Simulation summary

Calculations on an O atom (neighbours Ga at 1.83 Å (which has 4 O), Ga at 1.88 Å (4 O), Ga at 1.92 Å (5 O); 2.4 Å from the defect) at an O vacancy (charge 0; the missing O was bonded to 2 In and 2 Ga; nearest metals In at 1.9 Å, Ga at 2.2 Å, In at 2.3 Å, Ga at 2.4 Å and In at 2.9 Å) in amorphous indium gallium zinc oxide with an atomic ratio of In:Ga:Zn = 3:2:1 (1 eV broadening, energy scale calibrated to ZnO's measured peak) with r2SCAN with a full core hole (remark: such values missed their lab check; a learned potential made the glass) yield a photon energy at which the O K-edge absorption cross section first reaches 0.25 Mb of 532.85 eV, a center of gravity of the O K-edge absorption from 528 to 548 eV of 538.91 eV, a position of the 1st of 3 absorption peaks at the O K edge of 535.4 eV, an absorption peak position E_peak at the O K edge (peak 2 of 3) of 536.9 eV and an oxygen K-edge NEXAFS peak position (3rd peak out of 3) of 541.6 eV.

Calculations on an O atom (neighbours Ga at 1.88 Å (which has 4 O), Zn at 1.94 Å (4 O), Zn at 2.00 Å (4 O), Zn at 2.01 Å (4 O)) in amorphous gallium-zinc oxide (1:5 Ga:Zn) (defect-free, quenched sample 7, 1 eV broadening, energy scale calibrated to ZnO's measured peak) with LAK with a full core hole on r2SCAN geometries (remark: such values missed their lab check; a learned potential made the glass) yield a photon energy at which the O K-edge absorption cross section first reaches 0.25 Mb of 532.87 eV, a center of gravity of the O K-edge absorption from 528 to 548 eV of 538.62 eV and an E_peak of the O K-edge absorption (single peak) of 536.6 eV.

With LAK with a full core hole on r2SCAN geometries, we obtain for an O atom (of a hydroxyl; neighbours Ga at 1.94 Å (which has 5 O), Ga at 2.03 Å (6 O), Zn at 2.10 Å (4 O); H at 0.973 Å; 0.97 Å from the defect) at interstitial H (charge +1; as a hydroxyl; nearest metals Ga at 2.5 Å, Zn at 2.6 Å, Zn at 2.7 Å, Ga at 2.8 Å and Zn at 3.0 Å) in amorphous gallium-zinc oxide (1:2 Ga:Zn) (1 eV broadening, energy scale calibrated to ZnO's measured peak) (remark: such values missed their lab check; a learned potential made the glass; includes a lasting rearrangement of the glass) a photon energy at which the O K-edge absorption cross section first reaches 0.25 Mb of 533.98 eV, a center of gravity of the O K-edge absorption from 528 to 548 eV of 539.95 eV, a position of the 1st of 3 absorption peaks at the O K edge of 536.2 eV, an absorption peak position E_peak at the O K edge (peak 2 of 3) of 541.1 eV and an oxygen K-edge NEXAFS peak position (3rd peak out of 3) of 544.0 eV.

Calculations on a random O atom in amorphous InGaZnO4 of low density (4.75 g/cm³) (defect-free) with r2SCAN with a full core hole (remark: such values missed their lab check; a learned potential made the glass) yield a site-averaged O K-edge XANES onset energy (64 sites, 0.25 Mb cross-section criterion, 1 eV broadening, energy scale aligned with the measured ZnO peak) of 531.86 eV, a min E_onset of the O K edge (64 sites, σ_abs = 0.25 Mb, broadening 1 eV, aligned to exp. ZnO peak) of 530.51 eV, an O K-edge onset (σ = 0.25 Mb, 1 eV broadening, calibrated to expt. ZnO peak, max. of 64 sites) of 533.25 eV, a SD (1σ) of the O K-edge XANES onset energy over 64 sites of 0.52 eV, an onset energy of oxygen K-shell absorption (0.25 Mb crossing, 1 eV spectral broadening, calibrated with the measured ZnO peak, average of the 7 atoms with bonds to 2 Ga and 1 Zn) of 532.51 eV and an onset energy of oxygen K-shell absorption (0.25 Mb crossing, 1 eV spectral broadening, calibrated with the measured ZnO peak, average of the 9 atoms with bonds to 2 In and 1 Ga) of 531.62 eV.

Calculations on an O atom (neighbours In at 2.02 Å (which has 5 O), In at 2.09 Å (5 O), In at 2.10 Å (3 O); 2.88 Å from the defect) at an O vacancy (charge 0; the missing O was bonded to 1 In and 2 Zn; nearest metals In at 1.7 Å, Zn at 1.7 Å, Zn at 2.6 Å, In at 3.5 Å and In at 3.6 Å) in amorphous indium-zinc oxide (5:1 In:Zn) (1 eV broadening, energy scale calibrated to ZnO's measured peak) with r2SCAN with half a core hole (remark: such values missed their lab check; a learned potential made the glass) yield a photon energy at which the O K-edge absorption cross section first reaches 0.25 Mb of 531.14 eV, a center of gravity of the O K-edge absorption from 528 to 548 eV of 538.40 eV, a position of the 1st of 4 absorption peaks at the O K edge of 534.4 eV, an absorption peak position E_peak at the O K edge (peak 2 of 4) of 537.9 eV, an oxygen K-edge NEXAFS peak position (3rd peak out of 4) of 540.3 eV and a position of the 4th of 4 absorption peaks at the O K edge of 546.6 eV.

Calculations on an O atom (neighbours Ga at 1.82 Å (which has 4 O), Ga at 1.83 Å (4 O), Zn at 2.02 Å (5 O)) in amorphous gallium-zinc oxide (5:1 Ga:Zn) (defect-free, quenched sample 3, 1 eV broadening, energy scale calibrated to ZnO's measured peak) with r2SCAN with half a core hole (remark: such values missed their lab check; a learned potential made the glass) yield a photon energy at which the O K-edge absorption cross section first reaches 0.25 Mb of 532.93 eV, a center of gravity of the O K-edge absorption from 528 to 548 eV of 538.95 eV, a position of the 1st of 2 absorption peaks at the O K edge of 535.8 eV and an absorption peak position E_peak at the O K edge (peak 2 of 2) of 538.2 eV.

Calculations on an O atom (neighbours Ga at 1.88 Å (which has 4 O), Ga at 1.88 Å (4 O), Ga at 1.94 Å (4 O)) in amorphous indium-gallium oxide (1:5 In:Ga) (defect-free, quenched sample 5, 1 eV broadening, energy scale calibrated to ZnO's measured peak) with LAK with a full core hole on r2SCAN geometries (remark: such values missed their lab check; a learned potential made the glass) yield a photon energy at which the O K-edge absorption cross section first reaches 0.25 Mb of 532.89 eV, a center of gravity of the O K-edge absorption from 528 to 548 eV of 538.90 eV, a position of the 1st of 3 absorption peaks at the O K edge of 534.6 eV, an absorption peak position E_peak at the O K edge (peak 2 of 3) of 538.2 eV and an oxygen K-edge NEXAFS peak position (3rd peak out of 3) of 542.5 eV.

Calculations on an O atom (neighbours Ga at 1.84 Å (which has 4 O), Ga at 1.89 Å (4 O), Ga at 1.90 Å (4 O)) in amorphous In-Ga-Zn oxide (In:Ga:Zn = 1:4:1) (defect-free, quenched sample 8, 1 eV broadening, energy scale calibrated to ZnO's measured peak) with r2SCAN with half a core hole (remark: such values missed their lab check; a learned potential made the glass) yield a photon energy at which the O K-edge absorption cross section first reaches 0.25 Mb of 533.38 eV, a center of gravity of the O K-edge absorption from 528 to 548 eV of 539.14 eV, a position of the 1st of 3 absorption peaks at the O K edge of 535.9 eV, an absorption peak position E_peak at the O K edge (peak 2 of 3) of 539.0 eV and an oxygen K-edge NEXAFS peak position (3rd peak out of 3) of 545.0 eV.

With r2SCAN with a full core hole, we obtain for an O atom (of a hydroxyl; neighbours Ga at 1.90 Å (which has 4 O), Zn at 2.11 Å (5 O), Zn at 2.14 Å (5 O); H at 1.000 Å; 1.0 Å from the defect) at interstitial H (charge +1; as a hydroxyl; nearest metals Ga at 2.3 Å, Zn at 2.4 Å, Ga at 2.5 Å, Ga at 2.5 Å and Zn at 2.6 Å) in amorphous gallium-zinc oxide (2:1 Ga:Zn) (1 eV broadening, energy scale calibrated to ZnO's measured peak) (remark: such values missed their lab check; a learned potential made the glass) a photon energy at which the O K-edge absorption cross section first reaches 0.25 Mb of 533.84 eV, a center of gravity of the O K-edge absorption from 528 to 548 eV of 539.73 eV, a position of the 1st of 2 absorption peaks at the O K edge of 537.7 eV and an absorption peak position E_peak at the O K edge (peak 2 of 2) of 540.0 eV.

Calculations on an O atom (neighbours In at 2.04 Å (which has 5 O), In at 2.10 Å (6 O), In at 2.11 Å (6 O)) in amorphous indium-gallium oxide (1:1 In:Ga) (defect-free, quenched sample 5, 1 eV broadening, energy scale calibrated to ZnO's measured peak) with r2SCAN with half a core hole (remark: such values missed their lab check; a learned potential made the glass) yield a photon energy at which the O K-edge absorption cross section first reaches 0.25 Mb of 531.48 eV, a center of gravity of the O K-edge absorption from 528 to 548 eV of 538.61 eV, a position of the 1st of 2 absorption peaks at the O K edge of 533.1 eV and an absorption peak position E_peak at the O K edge (peak 2 of 2) of 538.2 eV.

With LAK with a full core hole on r2SCAN geometries, we obtain for an O atom (neighbours Ga at 1.85 Å (which has 4 O), Ga at 1.88 Å (5 O), Ga at 2.01 Å (5 O)) in amorphous Ga2O3 (defect-free, quenched sample 8, 1 eV broadening, energy scale calibrated to ZnO's measured peak) (remark: such values missed their lab check; a learned potential made the glass) a photon energy at which the O K-edge absorption cross section first reaches 0.25 Mb of 533.11 eV, a center of gravity of the O K-edge absorption from 528 to 548 eV of 538.51 eV, a position of the 1st of 4 absorption peaks at the O K edge of 534.9 eV, an absorption peak position E_peak at the O K edge (peak 2 of 4) of 538.1 eV, an oxygen K-edge NEXAFS peak position (3rd peak out of 4) of 539.8 eV and a position of the 4th of 4 absorption peaks at the O K edge of 545.2 eV.

With LAK with a full core hole on r2SCAN geometries, we obtain for an O atom (neighbours Ga at 1.83 Å (which has 4 O), Ga at 1.87 Å (4 O), Ga at 2.18 Å (6 O); 2.01 Å from the defect) at an O vacancy (charge +2; the missing O was bonded to 2 Ga and 1 Zn; nearest metals Zn at 1.6 Å, Ga at 2.2 Å, Ga at 2.6 Å, Zn at 3.2 Å and Ga at 3.3 Å) in amorphous gallium-zinc oxide (1:1 Ga:Zn) (1 eV broadening, energy scale calibrated to ZnO's measured peak) (remark: such values missed their lab check; a learned potential made the glass; includes a lasting rearrangement of the glass) a photon energy at which the O K-edge absorption cross section first reaches 0.25 Mb of 532.19 eV, a center of gravity of the O K-edge absorption from 528 to 548 eV of 538.45 eV, a position of the 1st of 2 absorption peaks at the O K edge of 535.6 eV and an absorption peak position E_peak at the O K edge (peak 2 of 2) of 537.9 eV.

Calculations on an O atom (neighbours Zn at 1.89 Å (which has 4 O), Zn at 1.91 Å (4 O), Zn at 1.93 Å (4 O)) in amorphous In-Zn oxide (In:Zn = 1:5) (defect-free, quenched sample 1, 1 eV broadening, energy scale calibrated to ZnO's measured peak) with r2SCAN with a full core hole (remark: such values missed their lab check; a learned potential made the glass) yield a photon energy at which the O K-edge absorption cross section first reaches 0.25 Mb of 531.62 eV, a center of gravity of the O K-edge absorption from 528 to 548 eV of 538.56 eV, a position of the 1st of 2 absorption peaks at the O K edge of 534.1 eV and an absorption peak position E_peak at the O K edge (peak 2 of 2) of 542.0 eV.